Calculated properties

Formula & Symmetry & Case & Method & Remark & Result \\
\hline
Sr5MgO6 & C2/m & ε_biax = +3% in the (100) plane & r²SCAN & - & average volume per atom 16.5 Å3/atom \\
Ta4GaC2As & P-6m2 & in the Ta4SnC2As lattice & HSE06 & - & density of electronic states g(E) within roughly 0.2 eV on either side of the Fermi level 0.263 states/eV per atom \\
LiTiIrSn & F-43m & - & PET-OMAD-S (machine-learned potential) & - & ΔEf -0.67 eV atom⁻¹ \\
CsKRb2Li4Te4 & I4mm & biaxially strained by +1.5% in the (001) plane, cell otherwise fixed & DD-PBE0 & - & calculated band gap Eg 3.62 eV \\
NbPdPt & I4mm & - & WC & - & density of electronic states g(E) within roughly 0.2 eV on either side of the Fermi level 0.550 states/eV per atom; average vF 4.013 10⁵ m/s \\
spinel CdIn2O4 & Fd-3m & biaxially strained by +2.4% in the (111) plane, cell otherwise fixed & HSE06 & without LO-TO splitting & highest optical phonon frequency at Γ 571 cm⁻¹ \\
LiPbAs & P4/nmm & - & PET-OMAD-S+D3(BJ) (machine-learned potential) & - & second-order elastic constant C44 16.01 GPa; Poisson's ratio (Hill) 0.297; longitudinal wave speed cL in a polycrystal 3.193 km/s; vt (polycrystal) 1.716 km/s; θD^el 209.1 K \\
FeB-type HfSi & Pnma & +1% biaxial strain in the (100) plane & PBEsol & - & density of electronic states g(E) within roughly 0.2 eV on either side of the Fermi level 0.220 states/eV per atom; strain energy Es 2.934 meV atom⁻¹; ⟨σ∥⟩ (tension positive) 2.825 GPa \\